Simulation summary

At the HSE03 level, ZnPd2Cu (space group Fm-3m) (remark: without LO-TO splitting) shows a maximum zone-center phonon frequency (no LO-TO splitting) of 204 1/cm.